First-principles data

Crystal, Functional, Result
"CuI containing 10^18 Li atoms/cm³, grown at 250 °C and anion richness 1 (0 = anion-poor, 1 = anion-rich)", VASP (PBEsol with hybrid band edges), log₁₀ of the valence-band hole concentration in cm⁻³ 19.19; acceptor depth 0.150 eV
"magnesium-doped GaAs with a dopant concentration of 10^16.87 cm⁻³, annealed at 500 °C after growth at 930 °C, an anion share of 0 and a hydrogen partial pressure of 10^−2 bar", HSE (33% exact exchange) defect energies in mass action, log₁₀ of the valence-band hole concentration in cm⁻³ 16.87; base-10 logarithm of the compensating charge per cubic centimeter 12.16; supersaturation (μ − μ_sat) -0.685 eV